Simulation summary

rev-vdW-DF2 run on the reaction SiH2F2* → SiHF2* + H* on Ir(100) (remark: this method missed its lab check; it probably has a faster way to split; no saddle, as the path falls straight to the products; a reactant or product has no intact minimum) finished: highest energy on the proposed pathway, relative to the vapor-phase reactant = -0.23 eV
HSE06 on r²SCAN geometries run on amorphous-phase Ga2O3, Ga atom (with a share of the trapped electrons; neighbours O at 1.94, 1.96, 2.02 and 2.02 Å; nearest metal Ga at 2.42 Å; 3.49 Å from the defect) at an O vacancy holding one H (charge -1; as H on metal; the missing O was bonded to 3 Ga; nearest metals Ga at 1.9 Å, Ga at 2.0 Å, Ga at 2.2 Å, Ga at 3.0 Å and Ga at 3.2 Å) (remark: such values missed their lab check; a learned potential made the glass; metals trap two of the electrons) finished: C_Q(⁷¹Ga) = -16.7 MHz, quadrupole asymmetry parameter η = 0.40
BEEF-vdW on rev-vdW-DF2 geometries run on bare m-ZrO2(-111) surface, ordered monolayer of the carboxylic acid C12H24O3 (R-COOH → RCOO* + H*, R = 11-hydroxyundecyl, H* on a surface anion), molecules packed at 4.51 per nm², 2 to a cell (remark: this kind of calculation missed its lab check; such changes were mostly too negative) finished: change in work function after coating, taken as the vacuum-level step with band bending neglected = -1.15 eV
ωB97M-V//r²SCAN+rVV10 run on α-cristobalite SiO2(101) with 4.9 Q3 silanols (single Si-OH) per nm², reaction O-SiH2I* + H2O + H2O → O-SiH2(OH)* + HI + H2O (co-reactant's ligand exchange; following O-H* + SiH2I2 → O-SiH2I* + HI; the grafted Si is bonded to one O of the surface), A = 1.63 nm² per surface cell (remark: r2SCAN+rVV10 missed its lab check on barriers; a higher saddle may lie on the way) finished: activation energy (largest minimum-to-saddle rise) = 0.69 eV